1. amorphous InGaZnO_x (In/Ga/Zn molar ratio 1/3/6), Zn atom (with a share of the trapped electrons; neighbours O at 1.96, 2.02 and 2.03 Å; nearest metal Zn at 2.40 Å; 1.83 Å from the defect) at an O vacancy holding one H (charge -1; as H on metal; the missing O was bonded to 4 Zn; nearest metals Zn at 1.6 Å, Zn at 1.8 Å, Zn at 1.8 Å, Zn at 2.3 Å and Zn at 3.1 Å): r2SCAN ΔSCF (remark: not checked against measurements; a learned potential made the glass; metals trap two of the electrons, and in HSE06 such forms are almost never as stable as charge +1; without the cell's charged background, about 0.2 eV higher per unit of positive charge) core-electron binding energy shift ΔCEBE of Zn 2p from the Zn mean in the defect-free film -0.32 eV
2. GaMe3 adsorbed on bare WC(0001), ending in W, coverage 1.14 per nm², intact: r2SCAN+rVV10 in VASP (remark: this method missed its lab check; at best metastable, as a reacted form is lower in r2SCAN+rVV10) electronic adsorption energy ΔE_ads, exothermic negative -2.18 eV
3. Sn_In with added F near the a-HfO2/a-In2O3 interface, 6.6 Å from interface 1 on the amorphous In2O3 side: TASK (remark: one site in one model; the glass itself may hold the carrier; the passivant doesn't stay bonded at the defect; includes a wider rearrangement of the stack; involves a charge at which the stack's own anions bond to each other; the same calculation in HSE06 missed its lab check) E(+2/0) − E_V, with E_V of amorphous In2O3 0.88 eV
4. hydroxylated α-Al2O3(0001), with 15.3 bridging OH per nm², Cl atom (in Cl5Ga2; bonded to Ga; accepting an H bond from O; Cl-Ga 2.18 Å; one of 2 alike) of the adsorbed product of the step O-H* + Ga2Cl6 → O-Ga2Cl5* + HCl, coverage 0.73 per nm²: r2SCAN ΔSCF on r2SCAN+rVV10 geometries (remark: its lab check passed, but had no case like this; the product may have lower forms) Cl 2p3/2 binding energy (referenced to the vacuum level of the adsorbate-free surface, calibrated to one measured line) 202.87 eV
5. hydroxylated (101) face of α-cristobalite SiO2 with 4.9 OH nm⁻² present as single silanols, band of the rock of CH3 bonded to C (mixed with the skeletal bend at C bonded to three C and O; skeletal bend at Hf bonded to two Cl and three O; the 5th highest in wavenumber of 5 such; one mode per cell) at the reacting site after the step O-HfCl3* + tBuOH → O-HfCl2(OtBu)* + HCl (earlier: HfCl4 binds at O-H and loses Cl as HCl), 1.6 nm² per periodic cell: PBEsol (remark: not checked against measurements; the product may have lower forms; rough, from few k-points) I_IR per cell (in-plane, x + y) 1.9 km/mol
6. NiSi2, open ledge with line direction [11-2] on the (111)-oriented surface, structure fluorite, unreconstructed, terrace termination whole Si-Ni-Si layer, step height one layer, vicinal plane (597), terrace width 13.3 Å, edge termination second in energy ranking in PBEsol at midway chemical potentials, minimum-coordination atom Si (5 neighbours), Si excess 1 atom per period over bulk and terrace content, Ni site with 6 neighbours inside 2.80 Å: PBEsol atomic shift from the bulk-truncated position perpendicular to the vicinal plane (positive toward the vacuum) -0.17 Å, mean bond strain with respect to the bulk crystal -1.5 %, centre of the occupied d band (ε_d − E_F) -2.91 eV
7. MgZnO2 (Pmc21), Pd on Mg's site, an ordered alloy: r2SCAN with HSE06 band edges 0–0 transition energy for electron capture starting from charge state +1 2.01 eV, Franck–Condon relaxation energy on electron trapping by the +1 charge state 0.78 eV, mean phonon energy E_ph for capture of an electron by the +1 charge state 63 meV, lower bound on the Huang–Rhys factor S for electron capture in charge state +1 12.3, classical electron capture barrier ΔE_b (initial charge +1) 0.49 eV, spectral width of the emission at T = 300 K (e⁻ capture, initial q = +1) 0.57 eV
8. an As vacancy with added 2 H near the interface of Al2O3 on As-terminated In0.5Ga0.5As(001), 1.1 Å into the In0.5Ga0.5As from interface 1, the upper As-terminated (001) face of In0.5Ga0.5As against Al2O3: r²SCAN (remark: one site in one model; shallow levels aren't counted) thermodynamically stable charge state for all Fermi levels in the In0.5Ga0.5As gap 1 e
9. amorphous In-Zn-O with In:Zn = 1:3, O atom (neighbours Zn at 1.90 Å (which has 4 O), Zn at 1.94 Å (4 O), Zn at 1.98 Å (4 O), Zn at 2.25 Å (5 O); 2.56 Å from the defect) at interstitial H (charge -1; as H on metal; nearest metals In at 1.8 Å, Zn at 2.5 Å, Zn at 2.6 Å, Zn at 2.7 Å and Zn at 3.2 Å): r2SCAN ΔSCF (remark: not checked against measurements; a learned potential made the glass; usually not the lowest form at this charge; without the cell's charged background, about 0.2 eV higher per unit of positive charge) core-electron binding energy shift ΔCEBE of O 1s from the O mean in the defect-free film -0.66 eV
10. rearranged amorphous Si3N4 with F and NH, one impact of a neutral 25 eV He atom, normal incidence, aim point 0.1 Å from the highest-lying Si, line–atom distances 0.69 Å (F, 0.6 Å above top) and 0.10 Å (Si, 0.8 Å below top), 0 K slab, depth = distance below the highest host atom, negative when above: r2SCAN molecular dynamics (remark: one trajectory, not a mean; a learned potential made the glass) ΔE_pot at 0.4 fs 0.01 eV, ΔE_pot at 2.2 fs 0.08 eV, ΔE_pot at 4.1 fs 1.06 eV, ΔE_pot at 6.1 fs 8.23 eV, ΔE_pot at 7.1 fs 11.72 eV, ΔE_pot at 8.7 fs 6.61 eV
11. gas-phase silylation Co(tmeda)Cl2 + SiHCl3 → Co(SiCl3)(tmeda)Cl + HCl, tmeda: tetramethylethylenediamine: transition-state theory with Eckart tunneling on ωB97M-V//ωB97X-D3(BJ) (remark: not checked against measurements) log10 of the ratio of reaction rate to collision rate at 100 °C in the high-pressure limit -27.4, log10 of the ratio of reaction rate to collision rate at 200 °C in the high-pressure limit -22.9, log10 of the ratio of reaction rate to collision rate at 300 °C in the high-pressure limit -19.9, log10 of the ratio of reaction rate to collision rate at 400 °C in the high-pressure limit -17.8
12. Ru(10-10) with a terrace Cl coverage of 6.5 nm⁻², etch step *RuCl3 + *Cl → RuCl4(g) (the Ru is an adatom, and takes Cl from the terrace), 0.92 nm² slab cell: rev-vdW-DF2//r2SCAN+rVV10 (remark: not checked against measurements; a structure isn't fully relaxed; its electronic state is in doubt; r2SCAN+rVV10's magnetism here may be an artefact; the open-shell product is less sure) E_a,overall (largest rise from any state to a later one, incl. desorption) 5.63 eV